[DFT-LDA] monoclinic Cd3 Mg2 Se6 Zn1 (space group Cm, no. 8), neutral interstitial Mg (Mg_i), relative to the pure elements, supercell of 36 atoms (remark: doubtful: it includes the strain energy of another functional's geometry): formation energy = 0.3 eV
[r²SCAN] monoclinic TlAlF4 (thallium tetrafluoroaluminate) (space group C2/c, no. 15), neutral Al vacancy (V_Al), relative to the pure elements, supercell of 24 atoms: formation energy = 12.6 eV
[GGA-PBEsol] orthorhombic Na3POS3 (sodium trithiophosphate) (space group Cmc2_1, no. 36), neutral interstitial O (O_i), relative to the pure elements, supercell of 32 atoms: formation energy = -1.1 eV
[HSE] tetragonal Hg1 S5 Zn4 (space group I-4, no. 82), neutral Hg vacancy (V_Hg), relative to the pure elements, supercell of 40 atoms (remark: doubtful: it includes the strain energy of another functional's geometry): formation energy = 4.0 eV
[r²SCAN] Mg2Ga3AlO8 (space group C2/m), neutral O vacancy (next to 2 Ga and 2 Mg), 28-atom cell, from the pure elements: formation energy = 5.5 eV
[r²SCAN] rhombohedral CdSe (cadmium(II) selenide) (space group R3m, no. 160), neutral Cd vacancy (V_Cd) (site 1 of 3), 42-atom cell, Cd-rich growth conditions: formation energy = 3.9 eV
[r²SCAN] trigonal Al2 Ga2 P3 Sb1 (space group P3m1, no. 156), neutral Al antisite on the Sb site (Al_Sb), relative to the pure elements, supercell of 32 atoms (remark: doubtful): formation energy = 0.9 eV
[HSE] monoclinic Pt2 Se8 Sn1 Ti1 (space group C2/m, no. 12), neutral interstitial Sn (Sn_i), relative to the pure elements, supercell of 24 atoms (remark: doubtful: it includes the strain energy of another functional's geometry): formation energy = 1.2 eV
[GGA-PBEsol] InAl3As3Sb (space group P1), neutral Sb-on-Al antisite (next to 2 As and 2 Sb), 32-atom cell, from the pure elements: formation energy = 2.1 eV
[r²SCAN+rVV10] monoclinic Al2 Ga1 P1 Sb2 (space group Cm, no. 8), neutral interstitial Sb (Sb_i), relative to the pure elements, supercell of 30 atoms (remark: doubtful: it includes the strain energy of another functional's geometry): formation energy = 3.0 eV
[HSE] Ta5Nb2MoC8 (space group C2/m), neutral C vacancy (next to 2 Nb and 4 Ta), 32-atom cell, from the pure elements (remark: doubtful: it includes the strain energy of another functional's geometry): formation energy = 0.6 eV
[vdW-DF2] monoclinic Ge1 O5 Sn3 (space group P2_1, no. 4), neutral O vacancy (V_O) (site 2 of 5), relative to the pure elements, supercell of 36 atoms: formation energy = 3.1 eV
[OFR2] trigonal Au3 Pt2 Y3 (space group P31m, no. 157), neutral Pt antisite on the Au site (Pt_Au), relative to the pure elements, supercell of 24 atoms (remark: doubtful: it includes the strain energy of another functional's geometry): formation energy = -0.3 eV
[HSE] orthorhombic Fe1 Ni2 Pt3 (space group Cmmm, no. 65), neutral Ni vacancy (V_Ni) (site 2 of 3), relative to the pure elements, supercell of 36 atoms (remark: doubtful: it includes the strain energy of another functional's geometry): formation energy = 1.0 eV
[r²SCAN+rVV10] monoclinic Nb2 Pd1 S2 Se4 (space group C2/m, no. 12), neutral S antisite on the Se site (S_Se) (next to 2 Nb and 1 Pd), relative to the pure elements, supercell of 27 atoms: formation energy = -0.3 eV
[HSE] Pd7InSb2As2 (space group C2/m), neutral Pd vacancy (6-fold site), 48-atom cell, from the pure elements (remark: doubtful: it includes the strain energy of another functional's geometry): formation energy = 1.8 eV